Calculated properties

According to transition-state theory on ωB97M-V//r2SCAN+rVV10, the reaction O-H* + O-W(NtBu)2(NMe2)* → (O)2W(NtBu)2* + HNMe2 (later ligand exchange; following O-H* + W(NtBu)2(NMe2)2 → O-W(NtBu)2(NMe2)* + HNMe2; the grafted W is bonded to one O and one OH of the surface) on amorphous InGaZnO₄ with 6.9 OH/nm² (1.16 nm² cell) (remark: r2SCAN+rVV10 missed its lab check on barriers; one patch of a glass that a learned potential made) has a log10(k/s⁻¹) at 100 °C of -1.7, a log10(k/s⁻¹) at 200 °C of 1.3, a log10(k/s⁻¹) at 300 °C of 3.3 and a log10(k/s⁻¹) at 400 °C of 4.7.

According to transition-state theory on HSE06-D3(BJ)//r2SCAN+rVV10, the reaction MoF6 → MoF5* + F* at a full inhibitor layer of butylphosphonic acid (bound by BuPO3H2 + OH* → PC4H10O3* + H2O; 3.4 per nm²) on amorphous SiO₂ with 4.1 OH/nm² (1.45 nm² cell, gas at 10 Pa) (remark: not checked against measurements; an unconfirmed saddle; one patch of a glass that a learned potential made; the slab has a lower form; with estimated vibrations) has a common logarithm of the forward reaction rate coefficient (per second, from the adsorbed state) at 400 °C of -0.2.

According to LAK with a full core hole on r2SCAN geometries, an O atom (of a hydroxyl; neighbours Zn at 2.02 Å (which has 4 O), In at 2.23 Å (6 O), In at 2.50 Å (6 O); H at 0.993 Å; 0.99 Å from the defect) at interstitial H (charge +1; as a hydroxyl; nearest metals Zn at 2.1 Å, Zn at 2.4 Å, In at 2.6 Å, In at 2.7 Å and Zn at 2.7 Å) in amorphous indium zinc oxide with an atomic In:Zn ratio of 1:3 (1 eV broadening, energy scale calibrated to ZnO's measured peak) (remark: not checked against measurements; a learned potential made the glass; includes a lasting rearrangement of the glass) has a peak absorption cross section at the oxygen K edge (1st peak out of 4) of 0.80 Mb, an O K-edge XAS peak cross-section (peak 2 of 4) of 0.98 Mb, an O K-edge NEXAFS cross section at the 3rd of 4 maxima of 1.08 Mb and an absolute height of the 4th of 4 oxygen K-edge XAS peaks of 0.51 Mb.

According to r2SCAN-D4//ωB97X-D3(BJ), the gas-phase dissociative ionization e⁻ + AlOF → AlF⁺ + O + 2 e⁻ (remark: not checked against measurements) has a thermochemical reaction threshold ΔE(0 K) of 13.75 eV.

At the B3LYP-D4/C-PCM with 12 explicit outer waters level, aqueous-phase [Al(HCO₃)(OH)(H₂O)₄]+ (octahedral, singlet, ligand bound by 1 O, protonated at O; ligand, in any protonation state: carbonate) shows an avg. d(Al–O_ligand) of 1.886 Å, a mean Al–O(hydroxo) distance of 1.821 Å, an average aluminum–water bond length of 1.944 Å, a no. of H-bonds donated to outer H₂O of 9 and a n_HB accepted from outer-shell waters of 4.

According to ωB97X-D3(BJ), the reaction in which gaseous Ir(acac)(CO)₂ and BH₃ swap ligands to produce gaseous IrH(CO)₂ and BH₂OC(CH₃)(CHC(CH₃)(O)) (acac: acetylacetonate) has an Ir–O interatomic distance for the bond that reacts in the first reactant of 2.04 Å, a Mayer bond order of the first reactant's reacting iridium–oxygen bond of 0.94, a Hirshfeld stockholder charge of the first reactant's iridium atom of 0.09 e, a bond distance d(B–H) (reactant 2, reacting bond) of 1.20 Å, a Mayer bond order of the reacting B-H bond in the second reactant of 0.98 and a Hirshfeld charge at the B center of the second reactant of 0.18 e.

At the a collision-limit estimate on ωB97M-V//PBE0-D3(BJ) level, the gas-phase reaction Co(CO)2(NO)(N2) → Co(CO)2(NO) + N2 (remark: not checked against measurements; the functionals disagree widely; spin-contaminated) shows an upper bound on log10(k∞/s⁻¹) at 200 °C of 12.8.

At the r2SCAN+rVV10 level, Nb-doped m-Hf₀.₅Zr₀.₅O₂ (space group P21/c), 12.5% Nb and 3.12% charge-compensating vacancies on the cation sites (stress-free, one quasi-random Zr14Hf13Nb4O64 cell) shows a Z*(Nb), mean of 5.99 e, a Z*(Hf), mean of 5.25 e, a Z*(Zr), mean of 5.31 e and a Z*(O), mean of -2.60 e.